4H-SiC:Al ([Al] = 10^17.8 cm⁻³, growth temperature 1200 °C, anion share 1); our DFT code (r²SCAN) (remark: in holes, at the solubility limit); log10 of the doping limit per cm³ 18.59
10^19.3 cm⁻³ Na-doped SnSe from growth at 300 °C and anion share 1; VASP (PBEsol with hybrid band edges) (remark: in holes, at the solubility limit); log10 of the doping limit per cm³ 19.42